First-principles data

tetragonal Ca2Sr2SiGe (P-4m2) | PET-MAD-S 1.6 (machine-learned potential) | formation energy from the elements -0.58 eV/atom